{"compound": "K₅Mo₄SbO₁₆", "space_group": "No. 15", "method": "r2SCAN", "volume [Å³ per atom]": 16.8}
{"compound": "YRhAsO", "space_group": "No. 129", "method": "PBEsol", "volume [Å³ per atom]": 15.8}
{"compound": "RuPt", "space_group": "No. 166", "method": "OFR2", "volume [Å³ per atom]": 14.2}
{"compound": "HfSi₂P₄", "space_group": "No. 160", "method": "r2SCAN", "volume [Å³ per atom]": 21.0}